DFT results

HSE06+D3(BJ) predicts that Ga5Al3TeSe7 in P3m1 has a bulk modulus B of 36 GPa.
PET-MAD-S 1.6 (machine-learned potential) gives La6SnSiC2 in Fm-3m a bulk modulus B of 68 GPa.
PET-OMAD-S (machine-learned potential) predicts that LuInV2O8 in I-4 has a bulk modulus B of 147 GPa.
PET-OMAD-S (machine-learned potential) gives In3Al4P7 in R3m a bulk modulus B of 74 GPa.
rVV10 gives TiNb3S5Se3 in P3m1 a bulk modulus B of 44 GPa.
DFT-PBEsol gives Zn7Se2S4Te in Cm a bulk modulus B of 69 GPa.
DFT-PBEsol gives Mn2AlSi in P4/mmm a bulk modulus B of 197 GPa.
optPBE-vdW gives Sc2SeTe2 in R-3m a bulk modulus B of 27 GPa.